First-principles data

compound & symmetry & functional & net spin moment [Bohr magnetons per atom] \\
\hline
Rh$_{2}$In$_{3}$Te & Fmm2 & DFT (r2SCAN) & 0.0 \\
Co$_{3}$OsIr$_{2}$ & P-62m & DFT (r2SCAN) & 0.0 \\
HfMoSi$_{2}$N$_{5}$ & R3m & DFT (r2SCAN) & 0.0 \\
Ca$_{5}$LaCoGe$_{5}$ & P2$_{1}$/m & DFT (r2SCAN) & 0.0 \\